Simulation summary

- Ta₄V₄Fe₃Co (space group P4/nbm): MACE-MPA-0 (machine-learned potential) C44 46.54 GPa, highest Gamma-point phonon wavenumber of the calculated cell 243.1 1/cm, ΔE_mix vs. P4/nbm TaVCo and P4/nbm TaVFe 10.32 meV per atom, Poisson's ratio ν_H in the Hill approximation 0.347, v_L (polycrystal) 4.667 km s⁻¹, polycrystalline transverse sound velocity 2.260 km s⁻¹
- Y₃IrNi₂Al₃ (space group P6̄2m): PET-OMat-S (machine-learned potential) C44 45.97 GPa, Poisson's ratio ν_H in the Hill approximation 0.390, v_L (polycrystal) 4.396 km s⁻¹, polycrystalline transverse sound velocity 1.868 km s⁻¹, θ_D from the mean sound velocity 236.9 K
- ordered Sr₀.₅Ca₀.₅Pt₃Ga₂ (space group P6/mmm): SevenNet-0 (machine-learned potential) C44 34.40 GPa, highest Gamma-point phonon wavenumber of the calculated cell 239.9 1/cm, ΔE_mix vs. P6/mmm SrPt₃Ga₂ and P6/mmm CaPt₃Ga₂ 0.300 meV per atom, Poisson's ratio ν_H in the Hill approximation 0.388, v_L (polycrystal) 3.962 km s⁻¹, polycrystalline transverse sound velocity 1.694 km s⁻¹
- SrZnO2 (space group P3121): MACE-MPA-0+D3(BJ) (machine-learned potential) C44 30.36 GPa, Poisson's ratio ν_H in the Hill approximation 0.361, v_L (polycrystal) 5.172 km s⁻¹, polycrystalline transverse sound velocity 2.413 km s⁻¹, θ_D from the mean sound velocity 324.9 K
- ZnGa2SiAs4 (space group I-42m): rVV10 C44 51.47 GPa, Poisson's ratio ν_H in the Hill approximation 0.234, v_L (polycrystal) 4.919 km s⁻¹, polycrystalline transverse sound velocity 2.898 km s⁻¹, θ_D from the mean sound velocity 334.6 K
- Sr₂ZrPbO₆ (space group R3): GGA-PBEsol C44 54.18 GPa, highest Gamma-point phonon wavenumber of the calculated cell 712.0 1/cm, Poisson's ratio ν_H in the Hill approximation 0.307, v_L (polycrystal) 5.614 km s⁻¹, polycrystalline transverse sound velocity 2.965 km s⁻¹, θ_D from the mean sound velocity 407.3 K
- CdBeZnHgTe₄ (space group I4̄): r2SCAN meta-GGA C44 29.00 GPa, highest Gamma-point phonon wavenumber of the calculated cell 422.2 1/cm, Poisson's ratio ν_H in the Hill approximation 0.300, v_L (polycrystal) 3.491 km s⁻¹, polycrystalline transverse sound velocity 1.867 km s⁻¹, θ_D from the mean sound velocity 200.2 K
- Hf₂Zr₂NbN₅ (space group I4mm): MACE-MPA-0 (machine-learned potential) C44 86.17 GPa, Poisson's ratio ν_H in the Hill approximation 0.312, v_L (polycrystal) 6.579 km s⁻¹, polycrystalline transverse sound velocity 3.438 km s⁻¹, θ_D from the mean sound velocity 503.2 K